Simulation summary

| Formula | System | Theory | Bader charge of the Nb atom (defect charge +1) [e] | Bader charge of the Nb atom (defect charge 0) [e] |
|---|---|---|---|---|
| indium antimonide (InSb) | niobium substitutional on indium (Nb_In) | r2SCAN+rVV10 | 1.08 | 1.00 |